Calculations on B2 NiAl [Pm-3m] (+6.75% shear strain between [001] and [110]) with HSEsol (remark: without LO-TO splitting) yield a highest zone-center phonon frequency of 349 cm⁻¹.
With PET-OMat-S (machine-learned potential), we obtain for Ta3MnRh4 [I4/mmm, No. 139] (remark: without LO-TO splitting) a highest zone-center phonon frequency of 223 cm⁻¹.